HfMnIr<sub>2</sub> (Fm-3m), (110) slab, 8.9 Å thick film by v2-sregTM => density of states within about 0.2 eV of the Fermi level 0.627 states/eV per atom, spin polarisation near the Fermi level 7.16 %, largest spin moment on one atom 3.916 μB
Co<sub>4</sub>AgAl<sub>5</sub> (P4/mmm), (110) slab, 8.0 Å thick film by DFT (PBEsol) => surface energy 2.1 J/m²
Ag<sub>8</sub>In (I4/mmm), (100) slab, 17.3 Å thick film by DFT (PBEsol) => work function 4.3 eV
HfTiN (C2/m), (001) slab, 19.4 Å thick film by r2SCAN meta-GGA => density of states within about 0.2 eV of the Fermi level 0.731 states/eV per atom
Y2NiF8 (C2/m), neutral Xe interstitial, 33-atom cell by r2SCAN+rVV10 => net spin moment of the cell 6 μB, largest spin moment on one atom 1.754 μB
Sr<sub>3</sub>BiO<sub>6</sub> (R-3), tin substitutional on bismuth (site 2 of 2), site fraction 1/4 by rev-vdW-DF2 => density of states within about 0.4 eV of the Fermi level 1.020 states/eV per atom
orthorhombic Cs2RuF2I2Br2 (Fmmm, No. 69) by HSE06 hybrid DFT => magnetic moment 0.2 μB per atom
C54 titanium disilicide, iridium substitutional on silicon, site fraction 1/24 by DFT (PBEsol) => substitution energy 1.1 eV